With r2SCAN, we obtain for MoPd3Pt12 in P4/mmm a magnetization of 0.042 T and a spin polarization of the density of states at the Fermi level of -17 %.
With r²SCAN+U, we obtain for orthorhombic LaCr$_2$AmO$_6$ in Pmc2$_1$, orthorhombic a magnetization of 0.60 T.
Calculations on Tl3MnIn3Cl8 in R-3m with r²SCAN+U+rVV10 yield a magnetization of 0.12 T.
With r²SCAN+U, we obtain for K3Ba2NpO6 in C2/m a magnetization of 0.10 T.
Calculations on rhombohedral Rb$_3$NaPa$_3$Se$_8$ in R$\bar{3}$m, rhombohedral with r²SCAN+rVV10 yield a magnetization of 0.071 T.
With r2SCAN, we obtain for Y2Co3Ge in P63/mmc a magnetization of 0.42 T and a spin polarization of the density of states at the Fermi level of -6 %.
With r2SCAN, we obtain for rhombohedral MnCu$_8$Zn$_6$ in R$\bar{3}$, rhombohedral a magnetization of 0.26 T and a spin polarization of the density of states at the Fermi level of 1 %.
With r²SCAN+U, we obtain for monoclinic SrMn$_3$(BO$_3$)$_4$ in C2, monoclinic a magnetization of 0.64 T.
Calculations on orthorhombic cobalt digermanide (CoGe$_2$) in Pnnm, orthorhombic with r2SCAN yield a magnetization of 0.24 T and a spin polarization of the density of states at the Fermi level of 26 %.
Calculations on Fe6CoRu in R-3m with r2SCAN yield a magnetization of 2.31 T and a spin polarization of the density of states at the Fermi level of -34 %.
With r2SCAN, we obtain for Na3Mn2USe6 in C2/m a magnetization of 0.46 T.
With r2SCAN, we obtain for cubic SrCa$_3$Pd in Pm$\bar{3}$m, cubic a magnetization of 0.022 T and a spin polarization of the density of states at the Fermi level of -36 %.